DFT results

When CsAuTeSe2 (C2/c, No. 15) is calculated with HSE12, the calculated band gap E_g is 2.32 eV. When NbNiMo4 (Cmmm, No. 65) is calculated with DFT-r2SCAN, the calculated band gap E_g is 0.00 eV. We ran r²SCAN+rVV10 on Sr2CoO3Cl (P4/nmm) (no spin) and found that its calculated band gap E_g is 0.66 eV. When Pb2NbIrO6 (Fm-3m) (on the lattice of Ba2NbIrO6) is calculated with DFT-r2SCAN, the calculated band gap E_g is 1.17 eV.